First-principles data

ωB97X-D3(BJ) predicts that gaseous InHF⁻ (singlet, anion of: fluorohydridoindium) has an energy of zero-point vibrations of 0.133 eV. ωB97X-D3(BJ) predicts that gaseous ZnEt(NHtBu)⁻ (doublet, anion of: (tert-butylamido)(ethyl)zinc) (remark: the ion is at best metastable) has an energy of zero-point vibrations of 5.460 eV. ωB97X-D3(BJ) gives gaseous GeBr3I⁺ (doublet, cation of: tribromoiodogermane) an energy of zero-point vibrations of 0.104 eV, a minimum harmonic frequency ω_min of 59 cm⁻¹ and a maximum harmonic wavenumber ν̃_max of 401 cm⁻¹. ωB97X-D3(BJ) predicts that gaseous Ni(CO)(CNMe) (name: carbonyl(methyl isocyanide)nickel) has an energy of zero-point vibrations of 1.502 eV. ωB97X-D3(BJ) predicts that gaseous Nb(NMe2)5⁻ (doublet, anion of: pentakis(dimethylamido)niobium) has an energy of zero-point vibrations of 11.091 eV. ωB97X-D3(BJ) predicts that gaseous CI⁻ (triplet, anion of: iodomethylidyne radical) has an energy of zero-point vibrations of 0.024 eV and a vibrational wavenumber in the harmonic approximation of 391 cm⁻¹. ωB97X-D3(BJ) predicts that gaseous FeI2(CO)4⁻ (doublet, anion of: tetracarbonyldiiodoiron) has an energy of zero-point vibrations of 0.951 eV. ωB97X-D3(BJ) predicts that gaseous LaH3⁺ (doublet, rearranged, cation of: lanthanum trihydride) has an energy of zero-point vibrations of 0.484 eV. ωB97X-D3(BJ) predicts that gaseous BFCl⁻ (singlet, anion of: chlorofluoroboron) has an energy of zero-point vibrations of 0.110 eV. ωB97X-D3(BJ) gives gaseous SiF2Cl2⁺ (doublet, cation of: dichlorodifluorosilane) an energy of zero-point vibrations of 0.263 eV, a minimum harmonic frequency ω_min of 157 cm⁻¹ and a maximum harmonic wavenumber ν̃_max of 1115 cm⁻¹. ωB97X-D3(BJ) predicts that gaseous Zn(iPr) (name: isopropylzinc) has an energy of zero-point vibrations of 2.507 eV. ωB97X-D3(BJ) gives gaseous OsOF4⁻ (doublet, anion of: tetrafluorooxoosmium) an energy of zero-point vibrations of 0.306 eV, a minimum harmonic frequency ω_min of 141 cm⁻¹ and a maximum harmonic wavenumber ν̃_max of 1060 cm⁻¹. ωB97X-D3(BJ) gives gaseous TiMe2⁺ (doublet, cation of: dimethyltitanium) an energy of zero-point vibrations of 1.844 eV. ωB97X-D3(BJ) predicts that gaseous HfCpMe2⁺ (singlet, cation of: (cyclopentadienyl)dimethylhafnium) has an energy of zero-point vibrations of 4.187 eV. ωB97X-D3(BJ) predicts that gaseous PH2(OtBu)⁺ (doublet, cation of: (tert-butoxy)phosphine) has an energy of zero-point vibrations of 3.941 eV. ωB97X-D3(BJ) predicts that gaseous Zn(SiMe3)2⁻ (doublet, anion of: bis(trimethylsilyl)zinc) has an energy of zero-point vibrations of 6.032 eV. ωB97X-D3(BJ) gives gaseous BMe2(OCH2CF3) (name: dimethyl(2,2,2-trifluoroethoxy)borane) an energy of zero-point vibrations of 3.456 eV. ωB97X-D3(BJ) predicts that gaseous Al(OEt)2⁻ (singlet, anion of: diethoxoaluminium) has an energy of zero-point vibrations of 3.806 eV. ωB97X-D3(BJ) gives gaseous PCl2(SH)⁻ (doublet, anion of: dichloro(sulfanyl)phosphine) an energy of zero-point vibrations of 0.328 eV, a minimum harmonic frequency ω_min of 89 cm⁻¹ and a maximum harmonic wavenumber ν̃_max of 2744 cm⁻¹. ωB97X-D3(BJ) gives gaseous TaCl4I⁻ (doublet, anion of: tetrachloroiodotantalum) an energy of zero-point vibrations of 0.140 eV, a minimum harmonic frequency ω_min of 30 cm⁻¹ and a maximum harmonic wavenumber ν̃_max of 377 cm⁻¹. ωB97X-D3(BJ) gives gaseous SiCpCl3⁻ (doublet, anion of: trichloro(cyclopentadienyl)silane) an energy of zero-point vibrations of 2.395 eV. ωB97X-D3(BJ) gives gaseous EtC≡CEt (name: 3-hexyne) an energy of zero-point vibrations of 3.897 eV. ωB97X-D3(BJ) predicts that gaseous MoCl4(PMe3)2⁻ (quartet, anion of: tetrachlorobis(trimethylphosphine)molybdenum) has an energy of zero-point vibrations of 6.416 eV. ωB97X-D3(BJ) gives gaseous Nb(NtBu)H2⁺ (triplet, rearranged, cation of: (tert-butylimido)dihydridoniobium) (remark: a ground state's spin is unsure) an energy of zero-point vibrations of 3.929 eV.